LAK gives ordered PbHf$_{0.5}$Zr$_{0.5}$O$_{3}$ [#38] (periodic 2/2 multilayer) (remark: doubtful: it includes the strain energy of another functional's geometry) an energy of formation of -2.87 eV per atom.

LAK predicts that Ta$_{2}$GaC [#160] (remark: doubtful: it includes the strain energy of another functional's geometry) has an energy of formation of -0.56 eV per atom.

r2SCAN meta-GGA gives CdSnSe [#67] an energy of formation of -0.20 eV per atom.

DFT (PBEsol) predicts that Eu$_{2}$Ir$_{3}$Pt [#166] has an energy of formation of -0.67 eV per atom.

DFT (PBEsol) predicts that ordered YCo$_{2}$Si$_{0.5}$Ge$_{0.5}$ [#38] (periodic 1/1 multilayer) has an energy of formation of -0.58 eV per atom.

r2SCAN meta-GGA predicts that ordered Cs$_{0.5}$Rb$_{0.5}$Mg$_{0.5}$Cd$_{0.5}$Sb [#25] (periodic 1/1 multilayer) has an energy of formation of -0.63 eV per atom.

mBEEF gives Hf$_{2}$Ni$_{8}$AgHg [#31] (periodic 2/2 multilayer) (remark: doubtful: it includes the strain energy of another functional's geometry) an energy of formation of -0.33 eV per atom.

r2SCAN meta-GGA gives ThSnS$_{3}$ [#11] an energy of formation of -1.52 eV per atom.

DFT (PBEsol) gives Ti2Pd3Pt3 [R-3m] (1 + 1 superlattice) an energy of formation of -0.80 eV per atom.

DFT (PBEsol) gives Nb$_{2}$CrIr [#123] an energy of formation of -0.22 eV per atom.

HSE06 hybrid DFT gives Mg2STe [I-42d] an energy of formation of -1.26 eV per atom.

r2SCAN meta-GGA predicts that LaGaTeSe [Pm] (4 + 4 superlattice) has an energy of formation of -1.41 eV per atom.